1. LaBiAl₂O₆ (P4₂/mcm, no. 132): PET-OMAD-S (machine-learned potential) mean atomic volume 10.8 A^3/atom
2. hcp Sc, +2.25% biaxial strain in the (10-10) plane, other dimensions held: PBEsol average DOS within approximately ±0.2 eV of the Fermi level 2.041 states/eV per atom, average vF 2.277 10⁵ m/s, strain energy 10.19 meV per atom, mean in-plane stress σ∥ (positive = tensile) 2.792 GPa
3. WMo₃Te₈ (Imm2, no. 44), at 4.5 GPa: r2SCAN theoretical Eg (direct) 1.015 eV
4. NbWS₂Se₂ (Pm, no. 6): rSCAN (remark: doubtful: it includes the strain energy of another functional's geometry) E_form -0.87 eV/atom
5. Sr₃P₄ (Fdd2, no. 43), +4.5% uniaxial strain along [001], other dimensions held: PBEsol theoretical Eg (direct) 1.105 eV
6. RbInS2 (I-42d), at 4.5 GPa: GW (G0W0 from PBE) theoretical Eg (direct) 3.108 eV
7. CdPb3O4 (P4mm): MACE-MPA-0+D3(BJ) (machine-learned potential) mean atomic volume 19.2 A^3/atom
8. BaMgHfTiO₆ (F-43m, no. 216): AM05 E_form -2.97 eV/atom